First-principles data

1. tetragonal MgSb₂ in #98, temperature: 600, bands: hse06, carriers: holes, doping: 19: strained cells' levels (r2SCAN, without spin-orbit coupling) holes' deformation potential 1.0 eV
2. monoclinic CuCsPTeSe₂ in #14, temperature: 300: HSE06 lattice thermal conductivity along c at 300 K by the Boltzmann equation in HSE06 0.13 W/(m K)
3. cubic WBeO₄ in #216: HSE06 net moment 0.00 μB/atom
4. orthorhombic ordered Cs₀.₅Rb₀.₅KPdP₂ in #38: TASK calculated excess of the least direct gap over the band gap in TASK 0.08 eV
5. monoclinic LaBaN₄ in #5, (101̄) face: r2SCAN work function 1.60 eV
6. orthorhombic SnCdHgS₄ in #74: r2SCAN+rVV10 energy of formation -0.49 eV/atom
7. Tm2CrSbO7 in Imma, temperature: 300: Boltzmann equation in r2SCAN+U mean width of the phonons, as a share of their frequency, in r2SCAN+U at 300 K 4.3 %, share of the lattice thermal conductivity that is tunnelling between modes at 300 K by the Boltzmann equation in r2SCAN+U 23.79 %
8. orthorhombic MoCs₃O₄ in #62: r2SCAN+U density 4.70 g/cm³, energy above competing phases 37 meV/atom
9. Cu2Hg2Cd2In2SnS9 in P1: a switching path (energies and Berry phases in r2SCAN+rVV10) ideal switching field 52.4 MV/cm
10. AgAuSiSe3 in P21/c: strained cells' levels (r2SCAN, without spin-orbit coupling) electrons' deformation potential 1.9 eV
11. tetragonal Mn₂Pa in #139: r2SCAN, from the optical spectrum plasma energy of the free electrons 3.62 eV
12. rhombohedral RbGeH₃ in #160: r2SCAN electronic permittivity by r2SCAN 4.10